Pt2Te (space group Pnma, #62); r2SCAN; shear modulus: 22 GPa; Young's modulus: 63 GPa
Bi4As2S3 (space group P-3m1, #164), Co_i defect; the study of a defect (r²SCAN+rVV10, against HSE06's band edges); defect's formation energy in mid-gap, under the growth that favours it: 1.24 eV; interstitial's formation energy in mid-gap, from its element: 0.30 eV
BiSbTeSe2 (space group R3m, #160); HSE06; calculated band gap: 0.6 eV; vs experiment: BiSbTeSe2 (phase not stated): band gap 0.3 eV (single crystal, approximate, bulk gap of topological insulator)
Li6Ni9(PO4)8 (space group P-1); r²SCAN+U (remark: the magnetic order is undecided); magnetic moment: 0.0 μB per atom